DFT results

SrSe2 (space group I4/mcm) was studied in r2SCAN+rVV10, where its mean phonon frequency (Sr) equals 115 cm-1 and its mean phonon frequency (Se) equals 131 cm-1.
ZnBeGe2N4 (space group I-4) (at 600 K) was studied in r2SCAN meta-GGA, where its cubic forces at classical thermal displacements percent of harmonic equals 18, its four phonon percent of heat carrying phonons scattering equals 5 and its tunnelling percent of conductivity equals 1.
Within r2SCAN with spin–orbit coupling, electrons in Cu2O (space group Cmcm) (remark: The undoped crystal's own electrons and holes change the coefficient by 10 μV/K or more up to 10¹⁸ per cm³ at 600 K and up to 10¹⁹ at 900 K, and the second set's often at heavier doping and lower temperature too. Those values hang on the gap, and on giving electrons and holes the same relaxation time. r2SCAN usually makes a gap too narrow. HSE06 gives these bands a gap of 1.89 eV) is found to have a Seebeck coefficient at 900 K (doping 1e+18 per cm³) of -112 μV/K, a Seebeck coefficient at 900 K (doping 1e+19 per cm³) of -324 μV/K, a Seebeck coefficient at 900 K (doping 1e+20 per cm³) of -275 μV/K and a Seebeck coefficient at 900 K (doping 1e+21 per cm³) of -99 μV/K.
Within r2SCAN meta-GGA, rhombohedral RbBe2(BO3)F2 (space group R32) is found to have a rms displacement along one axis at 298 K (Rb) of 0.142 Å, a rms displacement along one axis at 298 K (Be) of 0.095 Å, a rms displacement along one axis at 298 K (B) of 0.088 Å, a rms displacement along one axis at 298 K (O) of 0.106 Å and a rms displacement along one axis at 298 K (F) of 0.140 Å.
monoclinic Sr2Al2GeO7 (space group P2_1) (T/K = 600) was studied in r2SCAN meta-GGA, where its frequency below which heat is carried in 100 nm grains (50%) equals 57 cm-1 and its frequency below which heat is carried in 100 nm grains (90%) equals 341 cm-1.
Within r2SCAN with spin–orbit coupling, electrons in tetragonal BaMgO2 (space group P4/nmm) is found to have a Seebeck coefficient at 600 K (doping 1e+18 per cm³) of -511 μV/K, a Seebeck coefficient at 600 K (doping 1e+19 per cm³) of -315 μV/K and a Seebeck coefficient at 600 K (doping 1e+20 per cm³) of -138 μV/K.
Within r2SCAN+rVV10, monoclinic Ba2CuAsO (space group P2_1/m) is found to have an isochoric specific heat at 298 K of 0.276 J/(g K).
Ga3AlP4 (space group P-43m) was studied in r2SCAN meta-GGA, where its Frohlich coupling (hole) equals 0.26 and its Frohlich coupling (electron) equals 0.22.